When a Si atom (bonded to 3 H and Si) of intact adsorbed Si2H6 on hydroxylated (-111) surface of monoclinic ZrO<sub>2</sub> with 4.5 bridging OH groups per nm² (at a coverage of 0.75/nm²) is calculated with r²SCAN on r²SCAN+rVV10 geometries (remark: a bond of the surface opens), the ground-state QTAIM charge of Si is 1.48 e, the Bader charge of Si with the core hole (hole charge included) is 0.86 e and the adsorbate Bader electron gain in the core-hole state (overstates charge transfer) is 0.22. When Si migration by the vacancy mechanism in Ru2Al3 (I4/mmm) (starting from Si on Ru's site and a vacancy of Ru, whose lowest pair has Si moved to Al's site) is calculated with r2SCAN, the net Bader charge of the Si atom in the transition state is 0.50 e, the Si magnetic moment at the saddle point is 0 Bohr magnetons, the relaxation volume at the saddle point is 6.1 Å^3, the shortest Si-Ru interatomic distance at the saddle point is 2.32 Å and the shortest Si-Al interatomic distance at the saddle point is 2.58 Å. When a Si atom (in C4H12NSi; bonded to 2 H and N, and to N of the surface) of the adsorbed product of the step SiH2(NHtBu)2 → SiH2(NHtBu)* + NHtBu* on bare TiN(100) (coverage 0.86 per nm²) is calculated with r²SCAN on r²SCAN+rVV10 geometries (remark: the program warned about the relaxation's electronic state; the product may have lower forms; the hole is probably overscreened in this small cell), the Bader charge of Si with the core hole (hole charge included) is 2.13 e and the adsorbate Bader electron gain in the core-hole state (overstates charge transfer) is 0.85. We ran r2SCAN on Ge on Y's site next to Si on Y's site in cubic Y2O3 (Ia-3) (charge 0, on the Y site with 6 O at 2.25 to 2.33 Å and the Y site with 6 O at 2.28 Å, atom: Si with 4 O at 1.65 to 1.69 Å, part of the defect) and found that its Si Bader charge q (ground state) is 3.18 e.